Simulation summary

[DFT (PBEsol)] (101)-oriented alpha-cristobalite SiO2 with 4.9 surface NH2 sites per nm², band of the free N-H stretch of weakly hydrogen-bonded NH2 bonded to Hf and Si (one mode per cell) at the reacting site after the step N-H* + Hf(NEtMe)4 → N-Hf(NEtMe)3* + HNEtMe, 1.6 nm² cell (remark: such values missed their lab check in r2SCAN+rVV10; one of several forms of this termination; the product may have lower forms): harmonic wavenumber = 3333 cm-1